Simulation summary

According to RPBE ΔSCF on r2SCAN+rVV10 geometries, a C atom (bonded to H and 2 C, and to Ru of the surface; C-C 1.44 to 1.45 Å, C-surface Ru 2.40 Å) of intact adsorbed CpH on (2×2)-O/Ru(0001) (0.25 ML, hcp hollow) (coverage 0.99 per nm²) (remark: not checked against measurements; a bond of the surface opens) has a core-level C 1s binding-energy shift (relative to C bonded to H and 2 C in gaseous CpH, 1.35 and 1.46 Å from its heavy neighbours, after adding the adsorbate-free surface's work function) of -0.92 eV. At the r2SCAN ΔSCF on r2SCAN+rVV10 geometries level, a C atom (in a molecule with no bond to the surface; bonded to 3 H and C) of intact adsorbed BuNH2 on Si(100)-2×1 surface saturated with H–Si–Si–OH dimers, all oriented the same way within a row (coverage 0.85 per nm²) (remark: not checked against measurements; the surface is metastable, as it has a lower form) shows a core-level C 1s binding-energy shift (relative to C bonded to 3 H and C in gaseous BuNH2) of -1.08 eV, an initial-state part of the C 1s shift (relative to C bonded to 3 H and C in gaseous BuNH2) of 0.02 eV and a final-state (screening) part of the C 1s shift (relative to C bonded to 3 H and C in gaseous BuNH2) of -1.10 eV. At the HSE06 ΔSCF level, a C atom (bonded to 1 C at 1.51 Å and 3 Si at 1.94 to 1.98 Å; 1.6 Å from the defect's centre; 6.3 Å into the 4H-SiC from the interface at the Si face (0001) of 4H-SiC) at a Si vacancy (charge +2; 5.8 Å into the 4H-SiC from the interface at the Si face (0001) of 4H-SiC) in a stack of SiO₂ on 4H-SiC(0001) and (000-1) (remark: atoms' shifts narrowly missed their lab check; one small model of the interface; atoms move off their sites) shows a ΔEB(C 1s) relative to the mean EB inside the 4H-SiC without the defect of 1.83 eV. At the PBEsol ΔSCF on r2SCAN+rVV10 geometries level, a C atom (bonded to 2 C and N) of intact adsorbed aniline on amorphous Ta₂O₅ with 4.7 OH groups/nm² (coverage 0.79 per nm²) (remark: not checked against measurements; one small patch, and a learned potential made the glass; the surface is metastable, as it has a lower form) shows a C 1s CLS (ref. C bonded to N and 2 C in gaseous aniline) of -0.68 eV. According to PBEsol ΔSCF on r2SCAN+rVV10 geometries, a C atom (in C3H7O; bonded to 3 H and C; one of 2 alike) of reacted iPrOH (split into C3H7O (on Ta) and H (on Ta)) on bare Ta(110) (coverage 0.81 per nm²) (remark: not checked against measurements; other products may be lower) has a core-level C 1s binding-energy shift (relative to C bonded to 3 H and C in gaseous iPrOH, a mean over 2 such atoms, after adding the adsorbate-free surface's work function) of -0.99 eV. According to r2SCAN ΔSCF on r2SCAN+rVV10 geometries, a C atom (in C2H6Ga; bonded to 3 H and Ga) of the adsorbed product of the step GaMe3 → GaMe2* + Me* on bare W(110) slab (coverage 0.88 per nm²) (remark: not checked against measurements; the product may have lower forms) has a ΔBE(C 1s) vs. C bonded to 3 H and Ga in GaMe3(g) (adsorbate-free surface work function added) of -1.24 eV, an initial-state part of the C 1s shift (relative to C bonded to 3 H and Ga in gaseous GaMe3, after adding the adsorbate-free surface's work function) of 1.10 eV and a final-state (screening) part of the C 1s shift (relative to C bonded to 3 H and Ga in gaseous GaMe3, after adding the adsorbate-free surface's work function) of -2.34 eV. According to PBEsol ΔSCF on r2SCAN+rVV10 geometries, a C atom (bonded to O and 2 C, and to O of the surface) of intact adsorbed acetone on HfO₂(1̄11) (monoclinic, clean surface) (coverage 0.76 per nm²) (remark: not checked against measurements; a bond of the surface opens) has a core-level C 1s binding-energy shift (relative to C bonded to O and 2 C in gaseous acetone) of -0.96 eV. According to r2SCAN ΔSCF on r2SCAN+rVV10 geometries, a C atom (in C3H6O; bonded to O and 2 C, and to C of the surface) of reacted acetone (turned into C4H9O (with CH3 from the slab, on Si)) on a-SiO₂ capped with 2.1 trimethylsiloxy and 2.1 OH groups per nm² (coverage 0.69 per nm²) (remark: not checked against measurements; one small patch, and a learned potential made the glass; the surface is metastable, as it has a lower form; other products may be lower) has a core-level C 1s binding-energy shift (relative to C bonded to O and 2 C in gaseous acetone) of -2.27 eV, an initial-state part of the C 1s shift (relative to C bonded to O and 2 C in gaseous acetone) of -0.87 eV and a final-state (screening) part of the C 1s shift (relative to C bonded to O and 2 C in gaseous acetone) of -1.40 eV. At the r2SCAN ΔSCF on r2SCAN+rVV10 geometries level, a C atom (in C7H19N2Sn; bonded to 3 H and N; one of 4 alike) of the adsorbed product of the step O-H* + Sn(iPr)(NMe2)3 → O-Sn(iPr)(NMe2)2* + HNMe2 on hydroxylated wurtzite ZnO(0001) with a bridging OH density of 5.6 × 10¹⁴ cm⁻² (coverage 0.92 per nm²) (remark: not checked against measurements; the slab has an unscreened polarization field; the product may have lower forms) shows a core-level C 1s binding-energy shift (relative to C bonded to 3 H and N in gaseous Sn(iPr)(NMe2)3) of -1.92 eV, an initial-state part of the C 1s shift (relative to C bonded to 3 H and N in gaseous Sn(iPr)(NMe2)3) of -0.65 eV and a final-state (screening) part of the C 1s shift (relative to C bonded to 3 H and N in gaseous Sn(iPr)(NMe2)3) of -1.27 eV. At the PBEsol ΔSCF on r2SCAN+rVV10 geometries level, a C atom (in C9H21O3Ti; bonded to 3 H and C; one of 6 alike) of reacted Ti(OiPr)4 (split into C9H21O3Ti (on O and Zr) and C3H7O (on Zr)) on ZrO₂(1̄11) (monoclinic, clean surface) (coverage 0.56 per nm²) (remark: not checked against measurements; other products may be lower) shows a core-level C 1s binding-energy shift (relative to C bonded to 3 H and C in gaseous Ti(OiPr)4) of -0.14 eV. According to RPBE ΔSCF on r2SCAN+rVV10 geometries, a C atom (bonded to 3 H and N; one of 6 alike) of intact adsorbed HfCp(NMe2)3 on bare Ir(111) slab (coverage 0.98 per nm²) (remark: not checked against measurements; partly dissociated, with a bond stretched by over 18%) has an EB(C 1s) + Φ(adsorbate-free surface) − EB(C 1s, C bonded to 3 H and N in gas-phase HfCp(NMe2)3) of -0.38 eV. According to PBEsol ΔSCF on r2SCAN+rVV10 geometries, a C atom (bonded to 3 H and Al; C-Al 1.95 Å) of intact adsorbed AlMe2Cl on bare anatase TiO2(101) (coverage 0.86 per nm²) (remark: not checked against measurements) has a ΔEB(C 1s) relative to gaseous Me2AlCl (reference C bound to 3 H and Al) of -1.64 eV. According to PBEsol ΔSCF on r2SCAN+rVV10 geometries, a C atom (bonded to 3 H and N; C-N 1.45 Å; one of 6 alike) of intact adsorbed Hf(NMe2)4 on MgO(111) (hydroxylated, bridging OH: 13.1 nm⁻²) (coverage 1.09 per nm²) (remark: not checked against measurements) has a C 1s CLS referenced to C bonded to 3 H and N in free Hf(NMe2)4, average of 8 like atoms of -1.87 eV. According to HSE06 ΔSCF on r2SCAN+rVV10 geometries, a C atom (bonded to 2 H, N and C) of intact adsorbed EtNH2 on amorphous Al₂O₃ with 7.2 OH groups/nm² (coverage 0.90 per nm²) (remark: not checked against measurements; one small patch, and a learned potential made the glass; the surface is metastable, as it has a lower form) has a core-level C 1s binding-energy shift (relative to C bonded to 2 H, N and C in gaseous EtNH2) of 0.23 eV. At the PBEsol ΔSCF on r2SCAN+rVV10 geometries level, a C atom (in C4H8O; bonded to 2 H and 2 C; one of 2 alike) of reacted butanal (turned into C4H10NO (with NH2 from the slab, on Si)) on β-Si₃N₄(0001) termination carrying 6.0 NH₂ + 6.0 NH per nm² (coverage 0.67 per nm²) (remark: not checked against measurements; other products may be lower) shows a core-level C 1s binding-energy shift (relative to C bonded to 2 H and 2 C in gaseous butanal, a mean over 2 such atoms) of -1.75 eV. At the PBEsol ΔSCF on r2SCAN+rVV10 geometries level, a C atom (in CO; bonded to O, and to Ti of the surface) of the adsorbed product of the step CoCp(CO)2 → Co(C5H5)(CO)* + CO* on clean TiN(100) surface (coverage 0.86 per nm²) (remark: not checked against measurements; the product may have lower forms) shows a C 1s binding energy shift vs. C bound to O and Co in gaseous CpCo(CO)2 (adsorbate-free surface's work function added) of -3.99 eV. According to PBEsol ΔSCF on r2SCAN+rVV10 geometries, a C atom (in C14H20HfO; bonded to H, 2 C and Hf, and to Mo of the surface) of reacted Hf(MeCp)2Me(OMe) (rearranged) on bare Mo(110) (coverage 0.65 per nm²) (remark: not checked against measurements; other products may be lower) has a core-level C 1s binding-energy shift (relative to C bonded to H, 2 C and Hf in gaseous Hf(MeCp)2Me(OMe), a mean over 4 such atoms, after adding the adsorbate-free surface's work function) of -0.57 eV. At the r2SCAN ΔSCF on r2SCAN+rVV10 geometries level, a C atom (in CH3AlCl; bonded to 3 H and Al) of reacted AlMe2Cl (split into CH3AlCl (on Ga and O) and CH3 (on Ga)) on adsorbate-free β-Ga₂O₃(010) (coverage 0.73 per nm²) (remark: not checked against measurements; the surface is metastable, as it has a lower form; other products may be lower) shows a ΔEB(C 1s) relative to gaseous Me2AlCl (reference C bound to 3 H and Al) of -0.61 eV, an initial-state term of the C 1s core-level shift versus C with 3 H and Al neighbours in AlMe2Cl vapour of 0.37 eV and a final-state effect on the carbon 1s binding-energy shift relative to carbon bonded to 3 H and Al in gas-phase dimethylaluminium chloride of -0.98 eV. According to PBEsol ΔSCF on r2SCAN geometries, Os on Si's site in 4H-SiC (P63mc) (4H polytype, charge 0, on the Si site with 4 C at 1.89 to 1.90 Å, atom: C with 3 Si at 1.88 Å and 1 Os at 1.99 Å, 2.0 Å from the defect) (remark: such values missed their lab check) has a carbon 1s core-electron binding energy minus its value at the same site in the defect-free lattice of 0.17 eV and a C 1s core-level binding energy shift relative to the average over C sites in the perfect crystal of 0.20 eV. According to RPBE ΔSCF on r2SCAN+rVV10 geometries, a C atom (in CH3Al; bonded to 3 H and Al) of the adsorbed product of the step AlMe2* → AlMe* + Me* (earlier: AlMe3 monomer dissociates at its bond to Me) on bare Cu(111) slab (coverage 1.14 per nm²) (remark: not checked against measurements; the product may have lower forms; the hole is probably overscreened in this small cell) has a vacuum-referenced C 1s BE shift (adsorbate-free substrate's work function added) from the vapor-phase AlMe3 value for C with bonds to 3 H and Al of -0.90 eV. At the PBEsol ΔSCF on r2SCAN+rVV10 geometries level, a C atom (in C2H6N; bonded to 3 H and N; C-N 1.42 Å) of reacted W(NtBu)2(NMe2)2 (split into C10H24N3W (on Al and N) and C2H6N (on Al)) on clean AlN(101̄0) surface (coverage 0.59 per nm²) (remark: not checked against measurements; other products may be lower) shows a core-level C 1s binding-energy shift relative to C bonded to 3 H and N in gaseous W(NtBu)2(NMe2)2 of -0.35 eV. According to r2SCAN ΔSCF on r2SCAN+rVV10 geometries, a C atom (bonded to H and 2 C, and to Si and Co of the surface) of intact adsorbed NiCp2 on bare CoSi2(111), ending in a Si-Co-Si trilayer (coverage 0.91 per nm²) (remark: not checked against measurements; partly dissociated, with a bond stretched by over 18%) has a work-function-corrected C 1s binding energy shift vs. C with 4 bonded H neighbours in CH₄ vapour (Φ of the adsorbate-free surface added) of -1.14 eV, an initial-state C 1s binding energy shift (vs. C bound to 4 H in gaseous CH₄, work function of the adsorbate-free surface added) of 2.97 eV and a final-state (FS) term of the C 1s CLS (ref. C bound to 4 H in CH₄ gas, adsorbate-free surface WF added) of -4.11 eV. According to r2SCAN ΔSCF on r2SCAN+rVV10 geometries, a C atom (bonded to H and 2 C; one of 5 alike) of intact adsorbed aniline on bare (111) slab of bixbyite-phase In₂O₃ (coverage 0.56 per nm²) (remark: not checked against measurements) has a C 1s BE shift vs. C bound to H and 2 C in aniline vapor, averaged over 5 such atoms of 0.43 eV, an initial-state part of the C 1s shift (relative to C bonded to H and 2 C in gaseous aniline, a mean over 5 such atoms) of 1.68 eV and a final-state (screening) part of the C 1s shift (relative to C bonded to H and 2 C in gaseous aniline, a mean over 5 such atoms) of -1.25 eV.